Calculated properties

thortveitite-type In2Si2O7, palladium on the indium site, 1 in 6 by PET-OMat-S (machine-learned potential) -> ΔE_sub 4.44 eV
orthorhombic Ta5Si3 (space group Fmmm, No. 69), gold on the tantalum site (site 1 of 3), 1 in 20 by DFT-r2SCAN -> ΔE_sub 2.57 eV
MgCuInTe3 (space group Cm), Cd substituting for In, 1 in 6 by PBEsol+D3(BJ) (remark: doubtful: it includes the strain energy of another functional's geometry) -> ΔE_sub 0.31 eV
delafossite AgAlO2 (space group R-3m), Hg substituting for Ag, 1 in 7 by r2SCAN+SOC (remark: doubtful: it includes the strain energy of another functional's geometry) -> ΔE_sub 1.08 eV